DFT results

When Sc3TiIn4 [I4/mmm] (on the lattice of LuSc3In4) is calculated with optB88-vdW, the density of states within about 0.2 eV of the Fermi level is 0.762 states/eV per atom, the spin polarisation near the Fermi level is 17.51 % and the largest spin moment on one atom is 0.980 μB.
We ran BEEF-vdW on PtCoO2 [R-3m] (+1.5% shear strain between [1-100] and [11-20]) and found that its density of states within about 0.2 eV of the Fermi level is 0.223 states/eV per atom, its mean Fermi velocity is 4.832 10⁵ m/s, its energy relative to the unstrained cell is 0.645 meV/atom and its shear stress is 1.315 GPa.
We ran DFT (PBEsol) on LiCo2Si [Fm-3m] (on the lattice of MnCo2Si) and found that its density of states within about 0.2 eV of the Fermi level is 0.695 states/eV per atom, its mean Fermi velocity is 3.372 10⁵ m/s and its largest spin moment on one atom is 0.000 μB.
When MgHfIrZn [F-43m] is calculated with rVV10, the density of states within about 0.2 eV of the Fermi level is 0.564 states/eV per atom and the mean Fermi velocity is 4.905 10⁵ m/s.